Simulation summary

crystal  symmetry  functional  remark  electron effective mass [m_e]
GaAlS3  No. 36  HSE06+D3  doubtful  0.44
Sr2SbBr  No. 141  DFT-HSE06  doubtful  0.39